Task: estimate the r2SCAN+rVV10 result for PdLa4Te3 (space group Cmmm, #65).
Answer: DOS at the Fermi level (SOC included) 0.64 per eV per atom

Task: estimate the r²SCAN result for Pt6NiTi (space group P4/mmm, #123).
Answer: DOS at the Fermi level (SOC included) 0.97 per eV per atom and SOC-corrected cohesive energy 5.53 eV per atom

Q: What does r²SCAN give for HfRuPtGa (space group I-4m2)?
A: The DOS at the Fermi level (SOC included) is 0.23 per eV per atom.

Q: What does r²SCAN give for ZnAuMgLa (space group F-43m, #216)?
A: The DOS at the Fermi level (SOC included) is 0.46 per eV per atom.

Q: What does r²SCAN give for Pt4Pd8Y (space group I4/mmm, #139)?
A: The DOS at the Fermi level (SOC included) is 1.02 per eV per atom.

Q: What does r2SCAN+rVV10 give for PmErIn2Te4 (space group P2/m)?
A: The DOS at the Fermi level (SOC included) is 0.03 per eV per atom.

Task: estimate the r²SCAN result for SnGaPd4 (space group Pnma, #62).
Answer: DOS at the Fermi level (SOC included) 0.33 per eV per atom

Q: What does r²SCAN give for ZnAu5Mn (space group P4/mmm, #123)?
A: The DOS at the Fermi level (SOC included) is 0.31 per eV per atom.

Task: estimate the r²SCAN result for Sn2Cu2Th (space group P4/nmm, #129).
Answer: DOS at the Fermi level (SOC included) 0.22 per eV per atom

Q: What does r²SCAN give for NiZrHfAs (space group P21/m, #11)?
A: The DOS at the Fermi level (SOC included) is 0.47 per eV per atom.

Q: What does r2SCAN+rVV10 give for CoLa5Sb2 (space group Pbam, #55)?
A: The DOS at the Fermi level (SOC included) is 0.73 per eV per atom.

Q: What does r²SCAN give for Sn3AgSr2 (space group Pmm2, #25)?
A: The DOS at the Fermi level (SOC included) is 0.34 per eV per atom.

Task: estimate the r²SCAN result for In3Ir2Nb3 (space group P-62m, #189).
Answer: DOS at the Fermi level (SOC included) 0.52 per eV per atom

Q: What does r2SCAN+rVV10 give for Sn4AuSe2S (space group P2/m, #10)?
A: The DOS at the Fermi level (SOC included) is 0.29 per eV per atom.

Q: What does r²SCAN give for Pt5Fe (space group Cmmm, #65)?
A: The DOS at the Fermi level (SOC included) is 0.80 per eV per atom and the SOC-corrected cohesive energy is 5.26 eV per atom.

Task: estimate the r²SCAN result for Sn2IrLa (space group Immm, #71).
Answer: DOS at the Fermi level (SOC included) 0.40 per eV per atom